Calculated properties

WGeO4 [P2/c] was studied in PET-OMat-S (machine-learned potential), where its relative energy vs. the Pnna polymorph equals 82.59 meV per atom.